## rhombohedral ZrY3Li3Te8 (space group R-3m, #166)
r2SCAN+rVV10 results
electric field gradient Vzz at Li: 0.012 ×10²¹ V/m²
lithium electric field gradient (EFG) asymmetry parameter: 0.55
Li quadrupolar coupling constant CQ (absolute value): 0.011 MHz
frequency of the uppermost Li NQR line: 0.006 MHz
electric field gradient Vzz at Y: -0.74 ×10²¹ V/m²
yttrium electric field gradient (EFG) asymmetry parameter: 0.20